First-principles data

When a film of cubic cobalt disilicide (110) on perovskite gadolinium orthogallate (100) is calculated with r²SCAN+rVV10 with HSE06 band edges (remark: this method failed a lab check: a barrier's change between two metals on one substrate; 4f levels left out), the electron Schottky barrier is 1.47 eV and the hole Schottky barrier is 4.35 eV.

When R-3m Ba3Nb2O8(01-12) on Fd-3m Si(100), fit 2 is calculated with r²SCAN+rVV10 with HSE06 band edges, the valence band step from Si to Ba3Nb2O8 is -2.84 eV and the conduction band step from Si to Ba3Nb2O8 is 2.24 eV.

When trigonal silica(10-10)/perovskite gadolinium orthogallate (110) is calculated with r²SCAN+rVV10 with HSE06 band edges (remark: 4f levels left out), the valence band step from GdGaO3 to SiO2 is -0.802 eV and the conduction band step from GdGaO3 to SiO2 is 1.24 eV.

We ran r²SCAN+rVV10 with HSE06 band edges on rhombohedral LaSb5O12(10-14)/cubic indium phosphide (110) and found that its valence band step from InP to LaSb5O12 is -2.47 eV and its conduction band step from InP to LaSb5O12 is 0.850 eV.

We ran r²SCAN with HSE06 band edges on zirconium disilicide on an aluminum arsenide (001) substrate (remark: this method failed a lab check: a barrier's change between two contacts on one III–V crystal; this method failed a lab check: a barrier's change between two nitrides or other such compounds on Si or Ge) and found that its electron Schottky barrier is 1.03 eV and its hole Schottky barrier is 0.958 eV.

We ran r²SCAN+rVV10 with HSE06 band edges on trigonal CaMg2As2(10-11)/cubic gallium nitride (110) and found that its valence band step from GaN to CaMg2As2 is 1.61 eV and its conduction band step from GaN to CaMg2As2 is 0.451 eV.

When a hexagonal BaAgSb(0001)/rhombohedral Bi2Te2Se(0001) stack is calculated with r²SCAN+rVV10, the W_sep is 0.463 J/m², the minimum atom–atom distance between film and substrate is 3.31 Å and the interfacial dipole is -2.34 eV.

We ran r²SCAN+rVV10 with HSE06 band edges on a film of NaTl-type LiGa(111) on α-Zn2SiO4(21-31) (remark: this method failed a lab check: a barrier's change between two metals on one substrate) and found that its electron Schottky barrier is 1.18 eV and its hole Schottky barrier is 3.67 eV.